the reaction Mo(C6H6)(CO)3* → Mo(cyclo[CCHCHCHCHCH])(CO)3* + H* on Mo(110) was studied in rev-vdW-DF2 (remark: it probably has a faster way to split), where its d(C–H) at the transition state for the bond being cleaved equals 1.61 angstrom, its magnitude of the TS imaginary frequency with the slab atoms held fixed equals 1098 1/cm, its q_ads(TS), net Bader charge equals -2.55 e and its ΔE_ZPE‡ for the forward reaction equals -0.28 eV.
Within r2SCAN+rVV10, the reaction CH3O3S* + H2 → MeSO3H + H* at a full inhibitor layer of methanesulfonic acid (bound by MeSO3H + OH* → CH3SO3* + H2O; 3.4 per nm²) on amorphous SiO2 with 4.1×10¹⁴ OH/cm² (1.45 nm² cell) (remark: this method missed its lab check on layers' densities and losses; one patch of a glass that a learned potential made; the slab has a lower form) is found to have a ΔE‡ (from the adsorbed state) of 1.75 eV, an energy of the transition state with respect to the separated reactants of 1.66 eV, a ΔE_rxn (separated reactants → adsorbed products) of 0.58 eV, a net reaction energy with reactants and products at infinite separation of 1.33 eV and a product desorption energy of 0.74 eV.
N occupying the oxygen site in amorphous 1:1:2 In-Ga-Zn oxide (at an O site originally bonded to Zn at 1.97 Å, Zn at 2.07 Å, In at 2.13 Å, In at 2.29 Å) was studied in DFT-r2SCAN (remark: a learned potential made the glass; not checked against measurements, and a related check on crystals missed; a single hole may be bound too weakly; one site in one model), where its effective U of the defect equals 0.63 eV.
Within r2SCAN+rVV10, the reaction WF6 → WF5* + F* on bare Ru(0001) (1.01 nm² cell) is found to have a Bader partial charge on the reacting Ru atom in the transition-state structure of -0.15 e, a Bader partial charge on the reacting W atom in the transition-state structure of 2.65 e and a Bader partial charge on the reacting F atom in the transition-state structure of -0.68 e.
gaseous InMe2(nBu) (name: butyldimethylindium) was studied in r2SCAN-D4//ωB97X-D3(BJ) (remark: not checked against measurements), where its VIE equals 8.15 eV, its adiabatic ionisation energy equals 7.19 eV, its EA_ad equals 0.37 eV and its anion VDE equals 1.06 eV.
Within rev-vdW-DF2//r2SCAN+rVV10, the reaction OH(surface) + HCl(g) → Cl(surface) + H2O(g) on Si0.5Ge0.5(100), with OH on each dimer's Si and H on its Ge, on alternate sides of the row, after replacing 0.8 OH per nm² by Cl (1.23 nm² cell) (remark: r2SCAN+rVV10 missed its lab check on metals; one random arrangement of the alloy) is found to have an integral reaction energy at this coverage, averaged from zero coverage of -0.29 eV.
A Zn atom (bonded to 4 O at 1.92 to 2.04 Å) in amorphous phase of InGaZnO4 (270 K/ps quench) (defect-free, quenched sample 6) was studied in HSE06 on r2SCAN geometries (remark: such values missed their lab check; a learned potential made the glass), where its electric quadrupole interaction constant C_Q(⁶⁷Zn) equals 29.7 MHz.
A Zn atom (neighbours O at 1.87, 1.93 and 1.93 Å; nearest metal Ga at 3.13 Å; 2.02 Å from the defect) at an O vacancy holding two H (charge +1; as H2; the missing O was bonded to 1 In, 1 Ga and 1 Zn; nearest metals Ga at 2.0 Å, Zn at 2.0 Å, In at 2.9 Å, Ga at 3.1 Å and Ga at 3.2 Å) in a-In–Ga–Zn–O with cation ratio In:Ga:Zn = 1:2:1 was studied in DFT-r2SCAN (remark: not checked against measurements; a learned potential made the glass; the isotropic part lacks core polarization; this form is never the stable one in HSE06), where its isotropic part of the ⁶⁷Zn hyperfine interaction equals 81.5 MHz, its smallest-magnitude principal component of the zinc-67 hyperfine interaction equals 74.3 MHz, its intermediate-magnitude principal value of the ⁶⁷Zn hyperfine tensor equals 76.9 MHz and its largest-magnitude principal value of the ⁶⁷Zn hyperfine tensor equals 93.2 MHz.
electron-impact ion-pair formation from gas-phase SiH2I2 giving SiH2I⁺ and I⁻ was studied in CCSD(T)//ωB97X-D3(BJ) (remark: not checked against measurements), where its thermochemical threshold at 0 K equals 7.68 eV.
Within HSE06 at r2SCAN's lattice, the F-C pair (F_i–C_Si) in elemental silicon (charge -1, Cs but nearly C2v symmetry, local vibrational mode: the highest of 3) is found to have a harmonic mode frequency ω (64-site supercell, Brillouin zone sampled at one point) of 663 1/cm.
N occupying the oxygen site in amorphous 2:1:1 In-Ga-Zn oxide (at an O site originally bonded to Ga at 1.86 Å, Ga at 1.90 Å, In at 2.05 Å) was studied in HSE06 (relaxed in HSE06) (remark: a learned potential made the glass; not checked against measurements, and a related check on crystals missed; one site in one model), where its reaction energy ΔE for V_O (charge 0) + ½N2 → filled site (charge -1) with EF at the conduction band minimum (negative if favourable) equals 0.75 eV and its reaction energy ΔE for V_O (charge +2) + ½N2 → filled site (charge -1) with EF at the conduction band minimum (negative if favourable) equals 0.74 eV.
Within DFT-r2SCAN, interstitial B in Rh (Fm-3m) is found to have an Ω_rel (supercell size: 216 sites) of 9.2 Å3, a d_min(defect–Rh) of 2.03 angstrom and a Bader charge of the B defect atom of 0.30 e.
The reaction [C4H7O]* + Ru(chd)(CO)3 → [C4H7O]Ru(chd)(CO)2* + CO (Ru(chd)(CO)3 = tricarbonyl(1,3-cyclohexadiene)ruthenium) at a full inhibitor layer of butanal (bound by butanal → C4H7O* + ½ H2; 5.6 per nm²), less one molecule per cell, on bare TiN(100) surface (1.78 nm² cell) was studied in r2SCAN+rVV10 (remark: not checked against measurements), where its energy of the transition state with respect to the separated reactants equals 1.90 eV, its ΔE_rxn (separated reactants → adsorbed products) equals 0.95 eV and its net reaction energy with reactants and products at infinite separation equals 1.03 eV.
An O atom (bonded to 2 Si at 1.63 to 1.65 Å with an angle of 120°; 5.2 Å from the defect's centre; 1.9 Å into the Si from the interface) at interstitial H (charge 0; spin moment 1 μB; 0.4 Å into the Si from the interface) in a stack of Si4O5N2 on Si(001) was studied in PBEsol ΔSCF on HSE06 geometries (remark: atoms' shifts narrowly missed their lab check; one small model of the interface; the mean of any spin-split line; includes this model's interface dipole), where its O 1s CLS vs. mean BE inside defect-free a-Si4O5N2 equals -1.37 eV.
Within transition-state theory on r2SCAN-D4//PBE0-D3(BJ), the gas-phase reaction TiCl3(NEtMe) → TiCl3(NHMe) + C2H4 (remark: not checked against measurements) is found to have a log10(k∞/s⁻¹) at 200 °C of -17.1, a log10(k∞/s⁻¹) at 300 °C of -11.7 and a log10(k∞/s⁻¹) at 400 °C of -7.8.
Within RPBE//rev-vdW-DF2, the reaction Mo(NH2)Cl5* → Mo(NH)Cl5* + H* on Mo/N-terminated β-Mo2N(001) (remark: this method puts whole depositions too far uphill) is found to have a ΔrE for separately adsorbed species of 0.32 eV.